Within HSE06, the (11-20) facet of BiLi2CsBr6 in R-3, no. 148 (thickness t = 3.5 Å) is found to have a mean distance to the nearest neighbour of 2.632 Å, a distance between the film's outermost nuclei of 2.216 Å and a shortest distance between two atoms of 2.413 Å.
The (100) facet of InCaO2Cl in C2/m, no. 12 (thickness t = 21.6 Å) was studied in HSE06, where its mean distance to the nearest neighbour equals 2.259 Å, its distance between the film's outermost nuclei equals 20.20 Å and its shortest distance between two atoms equals 2.049 Å.
Within HSE06, the (100) facet of ordered CdS0.2Te0.8 in I-4m2, no. 119 (thickness t = 9.0 Å) is found to have a mean distance to the nearest neighbour of 2.706 Å, a distance between the film's outermost nuclei of 8.021 Å and a shortest distance between two atoms of 2.494 Å.
Within PBEsol, the (101) facet of FeBaP in P4/nmm, no. 129 (thickness t = 10.6 Å) is found to have a mean distance to the nearest neighbour of 2.470 Å, a distance between the film's outermost nuclei of 9.411 Å and a shortest distance between two atoms of 2.148 Å.
The (100) surface of Sr3Au2In7 in C2/m (10.0 Å film) was studied in r²SCAN, where its mean distance to the nearest neighbour equals 2.972 Å, its distance between the film's outermost nuclei equals 8.424 Å and its shortest distance between two atoms equals 2.690 Å.
The (101) facet of Mn2B in I4/mcm, no. 140 (thickness t = 7.9 Å) was studied in PBEsol (remark: doubtful), where its mean distance to the nearest neighbour equals 2.064 Å, its distance between the film's outermost nuclei equals 6.966 Å and its shortest distance between two atoms equals 1.945 Å.
Within PBEsol, the (0001) facet of Al2Ga2Co3 in R-3m, no. 166 (thickness t = 12.8 Å) is found to have a mean distance to the nearest neighbour of 2.411 Å, a distance between the film's outermost nuclei of 11.24 Å and a shortest distance between two atoms of 2.390 Å.
Within HSE06, the (010) surface of ScInN2 in Pmc21 (18.3 Å film) is found to have a mean distance to the nearest neighbour of 2.087 Å, a distance between the film's outermost nuclei of 16.08 Å and a shortest distance between two atoms of 2.023 Å.
The (110) facet of W5V4 in I4/mmm, no. 139 (thickness t = 13.0 Å) was studied in r²SCAN, where its mean distance to the nearest neighbour equals 2.616 Å, its distance between the film's outermost nuclei equals 10.75 Å and its shortest distance between two atoms equals 2.581 Å.
Within r²SCAN, the (110) surface of MoRu2 in C2/m (10.5 Å film) is found to have a mean distance to the nearest neighbour of 2.540 Å, a distance between the film's outermost nuclei of 9.752 Å and a shortest distance between two atoms of 2.405 Å.
Within r²SCAN, the (100) facet of WTaO4 in Pmn21, no. 31 (thickness t = 5.5 Å) is found to have a mean distance to the nearest neighbour of 1.886 Å, a distance between the film's outermost nuclei of 4.829 Å and a shortest distance between two atoms of 1.826 Å.
The (110) surface of WO2 in Fm-3m (5.2 Å film) was studied in r²SCAN, where its mean distance to the nearest neighbour equals 2.053 Å, its distance between the film's outermost nuclei equals 3.511 Å and its shortest distance between two atoms equals 2.002 Å.
Within r²SCAN, the (10-10) facet of Fe2Mg in P63/mmc, no. 194 (thickness t = 8.3 Å) is found to have a mean distance to the nearest neighbour of 2.564 Å, a distance between the film's outermost nuclei of 7.033 Å and a shortest distance between two atoms of 2.378 Å.
Within r²SCAN, the (100) facet of Pt3CaSi in I4mm, no. 107 (thickness t = 4.0 Å) is found to have a mean distance to the nearest neighbour of 2.434 Å, a distance between the film's outermost nuclei of 2.709 Å and a shortest distance between two atoms of 2.278 Å.
Within r²SCAN, the (100) facet of RhCuLaGe2 in I-4m2, no. 119 (thickness t = 6.3 Å) is found to have a mean distance to the nearest neighbour of 2.523 Å, a distance between the film's outermost nuclei of 4.725 Å and a shortest distance between two atoms of 2.365 Å.
Within HSE06, the (010) facet of ordered In0.6Ga0.4P0.6Sb0.4 in Cm, no. 8 (thickness t = 4.2 Å) is found to have a mean distance to the nearest neighbour of 2.447 Å, a distance between the film's outermost nuclei of 3.644 Å and a shortest distance between two atoms of 2.293 Å.
Within r²SCAN, the (100) surface of ScRhCu2 in I4/mmm (7.3 Å film) is found to have a mean distance to the nearest neighbour of 2.529 Å, a distance between the film's outermost nuclei of 5.613 Å and a shortest distance between two atoms of 2.494 Å.
Within PBEsol, the (10-10) surface of Mn5Rh in P-62m (15.1 Å film) is found to have a mean distance to the nearest neighbour of 2.380 Å, a distance between the film's outermost nuclei of 13.53 Å and a shortest distance between two atoms of 2.199 Å.
Within r²SCAN, the (10-11) facet of CrTa12 in R-3m, no. 166 (thickness t = 13.8 Å) is found to have a mean distance to the nearest neighbour of 2.682 Å, a distance between the film's outermost nuclei of 13.02 Å and a shortest distance between two atoms of 2.520 Å.
Within r²SCAN, the (110) facet of CrNbN in P4/nmm, no. 129 (thickness t = 8.5 Å) is found to have a mean distance to the nearest neighbour of 2.043 Å, a distance between the film's outermost nuclei of 6.781 Å and a shortest distance between two atoms of 1.981 Å.
The (100) facet of Sc2S in P4/nmm, no. 129 (thickness t = 10.8 Å) was studied in r²SCAN, where its mean distance to the nearest neighbour equals 2.521 Å, its distance between the film's outermost nuclei equals 9.346 Å and its shortest distance between two atoms equals 2.475 Å.
Within r²SCAN, the (010) facet of VNbC in C2/m, no. 12 (thickness t = 6.0 Å) is found to have a mean distance to the nearest neighbour of 2.036 Å, a distance between the film's outermost nuclei of 4.570 Å and a shortest distance between two atoms of 1.984 Å.
The (110) facet of Bi2In3Sr2 in C2/m, no. 12 (thickness t = 4.7 Å) was studied in PBEsol, where its mean distance to the nearest neighbour equals 3.132 Å, its distance between the film's outermost nuclei equals 3.152 Å and its shortest distance between two atoms equals 2.990 Å.
The (100) facet of Ni2PtFe3 in Cmmm, no. 65 (thickness t = 3.6 Å) was studied in PBEsol, where its mean distance to the nearest neighbour equals 2.410 Å, its distance between the film's outermost nuclei equals 2.135 Å and its shortest distance between two atoms equals 2.364 Å.
The (100) facet of PtCaBa in P4/nmm, no. 129 (thickness t = 11.8 Å) was studied in r²SCAN, where its mean distance to the nearest neighbour equals 3.002 Å, its distance between the film's outermost nuclei equals 10.70 Å and its shortest distance between two atoms equals 2.799 Å.
Within PBEsol, the (100) facet of Bi2LaSb2 in Cmcm, no. 63 (thickness t = 6.7 Å) is found to have a mean distance to the nearest neighbour of 3.136 Å, a distance between the film's outermost nuclei of 4.862 Å and a shortest distance between two atoms of 3.051 Å.
The (110) facet of AuRu2Y3 in P4/mmm, no. 123 (thickness t = 7.2 Å) was studied in r²SCAN, where its mean distance to the nearest neighbour equals 2.891 Å, its distance between the film's outermost nuclei equals 4.951 Å and its shortest distance between two atoms equals 2.774 Å.
The (100) facet of GaNi4Fe3 in I4/mmm, no. 139 (thickness t = 5.3 Å) was studied in PBEsol, where its mean distance to the nearest neighbour equals 2.443 Å, its distance between the film's outermost nuclei equals 3.781 Å and its shortest distance between two atoms equals 2.415 Å.
Within PBEsol, the (11-20) facet of Ga3ZnCo4 in R-3m, no. 166 (thickness t = 4.0 Å) is found to have a mean distance to the nearest neighbour of 2.423 Å, a distance between the film's outermost nuclei of 2.808 Å and a shortest distance between two atoms of 2.357 Å.
Within PBEsol, the (110) facet of Al5NiCo4 in P4/mmm, no. 123 (thickness t = 8.0 Å) is found to have a mean distance to the nearest neighbour of 2.410 Å, a distance between the film's outermost nuclei of 6.233 Å and a shortest distance between two atoms of 2.357 Å.
Within r²SCAN, the (100) facet of Pd2LaSbP in P4/nmm, no. 129 (thickness t = 8.9 Å) is found to have a mean distance to the nearest neighbour of 2.637 Å, a distance between the film's outermost nuclei of 7.383 Å and a shortest distance between two atoms of 2.354 Å.
Within PBEsol, the (001) facet of PuB12 in Fm-3m, no. 225 (thickness t = 3.7 Å) is found to have a mean distance to the nearest neighbour of 1.747 Å, a distance between the film's outermost nuclei of 2.426 Å and a shortest distance between two atoms of 1.648 Å.